Simulation summary

We ran DFT (r2SCAN) on the Y-Co-Zn compound Y2Co2Zn (space group Immm, No. 71) and found that its Y-4d N(EF) per eV per Y atom is 0.60, its Co-3d N(EF) per eV per Co atom is 0.37 and its Zn-3d N(EF) per eV per Zn atom is 0.010.
We ran DFT (r2SCAN) on the Mg-Zn-Ga compound Mg2Zn6Ga (space group P-3m1, No. 164) and found that its real part of the relative permittivity at 633 nm is -34 and its imaginary relative permittivity (2nk) at 633 nm is 42.
When the Sr-Ca-Pd-In compound Sr2CaPd4In3 (space group P-4m2, No. 115) is calculated with DFT (r2SCAN), the CIE L* is 81, the CIELAB red-green coordinate a* is 1, the b* (CIELAB color) is 17 and the CIELAB chroma C* is 17.
We ran DFT (r2SCAN) on the Ca-Ir-Ga compound Ca2Ir2Ga3 (space group C2/m, No. 12) and found that its calculated band gap with SOC is 0.00 eV.
When the Fe-Pt compound Fe5Pt (space group Cmmm, No. 65) is calculated with DFT (r2SCAN), the electron occupation of the 3d subshell per iron atom is 6.7, the occupied Fe 3d band center relative to the Fermi level is -2.75 eV, the electron occupation of the 5d subshell per platinum atom is 9.0 and the occupied Pt 5d band center relative to the Fermi level is -4.60 eV.
When CsMgCl3·6H2O (space group C2/c, No. 15) is calculated with DFT (r2SCAN), the stiffness matrix element C11 is 26.4 GPa, the stiffness matrix element C12 is 14.2 GPa, the stiffness matrix element C13 is 10.2 GPa, the stiffness matrix element C22 is 32.7 GPa, the stiffness matrix element C23 is 12.2 GPa and the stiffness matrix element C33 is 33.1 GPa.
We ran DFT (r2SCAN) on the V-Rh-Pt compound V2RhPt9 (space group P4/mmm, No. 123) and found that its shear elastic modulus is 106 GPa, its tensile modulus is 279 GPa, its negative ratio of transverse to axial strain is 0.32, its ρ_calc is 18.3 g/cm^3, its bulk modulus is 253 GPa and its universal anisotropy factor AU is 0.29.
When the Sr-In-Sn compound SrInSn3 (space group Pnma, No. 62) is calculated with DFT (r2SCAN), the closest Sn–Sn contact distance is 2.93 Å, the In–Sn nearest-neighbor distance is 3.08 Å and the Sr–Sn nearest-neighbor distance is 3.56 Å.
When C8H12N2NiO4S (space group Pmc21, No. 26) is calculated with r²SCAN+rVV10, the hole effective mass along a is 1.7 m0 and the hole mass parallel to the c-axis is 28 m0.
When ruthenium-99 Mössbauer spectra of ordered Hf0.5Zr0.5Ru (space group P4/mmm, No. 123) is calculated with DFT (r2SCAN), the isomer shift at Ru nuclei with respect to a metallic Ru absorber is -0.07 mm/s, the Ru quadrupole coupling constant is 0.07 mm/s, the ruthenium electric field gradient (Vzz) is 0.87 ×10²¹ V/m² and the EFG asymmetry parameter η at the Ru site is 0.84.
We ran r²SCAN+U+rVV10 on CsCu4Cl7 (cesium copper chloride) (space group Pmn21, No. 31) and found that its magnetic moment per atom is 0.17 μ_B/atom.
We ran DFT (r2SCAN) on UOTe (space group P4/nmm, No. 129) and found that its saturation magnetic polarisation Js is 0.38 T and its electron spin polarisation at εF is 65 %.
When Sr6Sb2PS (space group P21/c, No. 14) is calculated with r²SCAN+rVV10, the antimony electric field gradient (Vzz) is -6.56 ×10²¹ V/m², the EFG asymmetry parameter η at the Sb site is 0.55, the abs(CQ) for Sb is 86.2 MHz, the highest ν_NQR(Sb) is 24.6 MHz, the phosphorus electric field gradient (Vzz) is -2.26 ×10²¹ V/m² and the EFG asymmetry parameter η at the P site is 0.87.
We ran r²SCAN+rVV10 on PbIn2ThBr8 (space group P2/m) and found that its heat of formation is -1.26 eV atom⁻¹.
When Sr5Ge2P6 (space group Pbam, No. 55) is calculated with DFT (r2SCAN), the r2SCAN Eg w/o SOC is 0.29 eV.
We ran DFT (r2SCAN) on Ti4C2Se (space group Cmcm, No. 63) and found that its heat of formation is -0.98 eV atom⁻¹.